Computed values

Formula	Symmetry	Method	Isochoric specific heat at 298 K [J/(g K)]
Na5InS4	P21/m	DFT-r2SCAN	0.652
CdSn2F6·6H2O	P-1	r²SCAN+rVV10	0.689
Ba2ZnS3	Pnma	r²SCAN+rVV10	0.323
Li4UO5	I4/m	DFT-r2SCAN	0.571
CeOCl	P4/nmm	r²SCAN+U	0.347
Cu3NbSe3S	R3m	DFT-r2SCAN	0.337
Mg2Si2AsP3	C2	DFT-r2SCAN	0.617
Na2Co(HPO3)2	P212121	r²SCAN+U	0.779
Cd2ZnSe3	Imm2	r²SCAN+rVV10	0.272
AgB4O6F	C2	r²SCAN+rVV10	0.619
In2TeSe2	I41md	r²SCAN+rVV10	0.233
AlGeP	P3m1	DFT-r2SCAN	0.491